ZrSi2O6 (No. 5); PBEsol; volume per atom 15.6 Å³/atom
P4N6O (No. 58); HSE06; volume per atom 13.0 Å³/atom
SbS (No. 164), +0.5% biaxial strain in the (0001) plane; LDA; volume per atom 24.0 Å³/atom
Sn3Rb2Te5 (No. 12); PBEsol; volume per atom 37.8 Å³/atom
PtCo3Se4S4 (No. 12); r2SCAN+rVV10; volume per atom 17.0 Å³/atom
ordered Si0.125Ge0.875P2 (No. 148); PET-OMat-S (machine-learned potential); volume per atom 18.0 Å³/atom
Mo5MgS8 (No. 216); PBEsol; volume per atom 18.1 Å³/atom
In2Ni3 (No. 70); PBEsol; volume per atom 14.6 Å³/atom